Li3BaCd2P3 (space group R3m); the Wannier-Mott model (on r²SCAN's masses and permittivity); exciton radius in the hydrogenic Wannier-Mott model 61.0 Å; exciton binding energy in the hydrogenic Wannier model 0.013 eV